Computed values

DFT-r2SCAN predicts that the Zr_Cu + H_i defect complex in Cu (Fm-3m) (supercell, N_sites = 108) (remark: not checked against measurements; only an order of magnitude, with no vibrational entropy) has a base-10 logarithm of the mass-action constant for pair formation at 100 °C (dilute solution, concentrations per host atom) of 1.9 and a base-10 logarithm of the mass-action constant for pair formation at 400 °C (dilute solution, concentrations per host atom) of 1.7.
DFT-r2SCAN gives interstitial H paired with interstitial N in intermetallic CuAl2 (I4/mcm) (theta-phase crystal structure, 96 atomic sites per supercell) (remark: not checked against measurements; only an order of magnitude, with no vibrational entropy) a base-10 logarithm of the mass-action constant for pair formation at 100 °C (dilute solution, concentrations per host atom) of 2.6 and a base-10 logarithm of the mass-action constant for pair formation at 400 °C (dilute solution, concentrations per host atom) of 1.9.
DFT-r2SCAN gives the O_i–O_i defect pair in Rh (Fm-3m) (supercell, N_sites = 108) (remark: not checked against measurements; the interaction reaches far, so further shells and periodic images may matter; only an order of magnitude, with no vibrational entropy) a base-10 logarithm of the mass-action constant for pair formation at 100 °C (dilute solution, concentrations per host atom) of 4.1 and a base-10 logarithm of the mass-action constant for pair formation at 400 °C (dilute solution, concentrations per host atom) of 2.3.
RPBE on rescaled r2SCAN geometries predicts that the Cu–Cu solute pair (both atoms on Al lattice sites) in Al (Fm-3m) (supercell, N_sites = 108) (remark: not checked against measurements; takes r2SCAN's k-mesh correction, which is too large for this functional; may not be converged with the k-mesh; only an order of magnitude, with no vibrational entropy) has a base-10 logarithm of the mass-action constant for pair formation at 100 °C (dilute solution, concentrations per host atom) of 1.9 and a base-10 logarithm of the mass-action constant for pair formation at 400 °C (dilute solution, concentrations per host atom) of 1.6.
RPBE on rescaled r2SCAN geometries gives the Al_Ir + C_i defect complex in Ir (Fm-3m) (supercell, N_sites = 108) (remark: not checked against measurements; the interaction reaches far, so further shells and periodic images may matter; only an order of magnitude, with no vibrational entropy) a base-10 logarithm of the mass-action constant for pair formation at 100 °C (dilute solution, concentrations per host atom) of 3.2 and a base-10 logarithm of the mass-action constant for pair formation at 400 °C (dilute solution, concentrations per host atom) of 2.3.
DFT-r2SCAN gives the C_i–C_i defect pair in Mo (Im-3m) (supercell, N_sites = 108) (remark: not checked against measurements; the interaction reaches far, so further shells and periodic images may matter; only an order of magnitude, with no vibrational entropy) a base-10 logarithm of the mass-action constant for pair formation at 100 °C (dilute solution, concentrations per host atom) of 5.2 and a base-10 logarithm of the mass-action constant for pair formation at 400 °C (dilute solution, concentrations per host atom) of 3.1.
PBEsol on rescaled r2SCAN geometries predicts that a pair of oxygen atoms substituting for nickel in off-center positions in intermetallic NiAl (Pm-3m) (isostructural with CsCl, 108 atomic sites per supercell) (remark: not checked against measurements; may include binding to the vacancy beside O; the two sharing one site, which wasn't tried, may be lower; the interaction reaches far, so further shells and periodic images may matter; only an order of magnitude, with no vibrational entropy) has a base-10 logarithm of the mass-action constant for pair formation at 100 °C (dilute solution, concentrations per host atom) of 15.7 and a base-10 logarithm of the mass-action constant for pair formation at 400 °C (dilute solution, concentrations per host atom) of 8.5.
PBEsol on rescaled r2SCAN geometries gives the In-Pt pair (In on Ag's site and Pt on Ag's site) in Ag (Fm-3m) (108-site supercell) (remark: not checked against measurements; only an order of magnitude, with no vibrational entropy) a base-10 logarithm of the mass-action constant for pair formation at 100 °C (dilute solution, concentrations per host atom) of 2.6 and a base-10 logarithm of the mass-action constant for pair formation at 400 °C (dilute solution, concentrations per host atom) of 1.9.